Calculated properties

Calculations on interstitial O in amorphous InGaZnO4 of low density (5.53 g/cm³) (charge -1, with O bonded to Zn at 1.91 Å, In at 2.12 Å) with r2SCAN (remark: a learned potential made the glass) yield a Bader charge on that O atom of -0.77 e.